DFT results

crystal & space group & case & functional & remark & result \\
\hline
HfTi3C2N2 & R3m & (11-20) surface, 4.6 Å film & DFT (r2SCAN) & - & density of states within about 0.2 eV of the Fermi level 0.352 states/eV per atom \\
PtSbSe & Pmn2$_{1}$ & - & hybrid DFT (HSE06) & - & density of states within about 0.2 eV of the Fermi level 0.433 states/eV per atom \\
Ga$_{2}$Mn$_{2}$Si & P-3m1 & - & hybrid DFT (HSE06) & - & density of states within about 0.2 eV of the Fermi level 0.518 states/eV per atom; spin polarisation near the Fermi level -63.44 %; largest spin moment on one atom 3.136 μB \\
PdRh & - & (11-20) surface slab, ca. 10 Å thick, outermost palladium exchanged for platinum & hybrid DFT (HSE06) & - & density of states within about 0.2 eV of the Fermi level 0.990 states/eV per atom \\
Ag$_{2}$Mg$_{5}$Ca & Immm & - & DFT (r2SCAN) & - & density of states within about 0.2 eV of the Fermi level 0.465 states/eV per atom \\
AgBrCl & P2$_{1}$/m & - & r²SCAN+D4 & - & density of states within about 0.2 eV of the Fermi level 0.738 states/eV per atom \\
(100)-oriented Fe$_{8}$Mn surface & I4/mmm & 8.4 Å slab & DFT (PBEsol) & - & density of states within about 0.2 eV of the Fermi level 1.506 states/eV per atom; spin polarisation near the Fermi level -5.82 %; largest spin moment on one atom 2.833 μB \\
Tl$_{3}$Sr & - & (111) surface slab, ca. 8 Å thick, outermost strontium exchanged for lanthanum & DFT (PBEsol) & doubtful: the k-mesh, or the interpolation on it, may be too coarse & density of states within about 0.2 eV of the Fermi level 0.747 states/eV per atom \\
MgCd4O5 & I4/mmm & (001) surface, 11.5 Å film & DFT (PBEsol) & - & density of states within about 0.2 eV of the Fermi level 0.211 states/eV per atom \\
(100)-oriented Ag$_{3}$Pd surface & Pmmn & 11.6 Å slab & r²SCAN+SOC & - & density of states within about 0.2 eV of the Fermi level 0.260 states/eV per atom \\
(001)-oriented InLa$_{8}$Mg$_{2}$ surface & C2/m & 15.2 Å slab & DFT (PBEsol) & - & density of states within about 0.2 eV of the Fermi level 1.201 states/eV per atom \\
(010)-oriented Nb$_{2}$Ta surface & Cmmm & 13.9 Å slab & r²SCAN+SOC & - & density of states within about 0.2 eV of the Fermi level 1.345 states/eV per atom \\
NiPdPt$_{3}$Fe$_{5}$ & P4mm & - & DFT (PBEsol) & - & density of states within about 0.2 eV of the Fermi level 0.688 states/eV per atom; spin polarisation near the Fermi level -45.42 %; shear modulus (Hill average) 108.6 GPa; Young's modulus (Hill average) 280.1 GPa; elastic constant C11 423.4 GPa; elastic constant C12 85.88 GPa \\
PtRh$_{2}$Ir & R-3m & - & DFT (PBEsol) & - & density of states within about 0.2 eV of the Fermi level 1.276 states/eV per atom; mean Fermi velocity 4.668 10⁵ m/s; shear modulus (Hill average) 163.6 GPa; Young's modulus (Hill average) 418.3 GPa; elastic constant C11 572.3 GPa; elastic constant C12 206.8 GPa \\
(110)-oriented Zn$_{2}$ZrMg surface & Fm-3m & 6.9 Å slab & AM05 & - & density of states within about 0.2 eV of the Fermi level 0.628 states/eV per atom \\
(010)-oriented Al$_{5}$GaCo$_{6}$ surface & Cmmm & 18.0 Å slab & DFT (r2SCAN) & - & density of states within about 0.2 eV of the Fermi level 0.427 states/eV per atom \\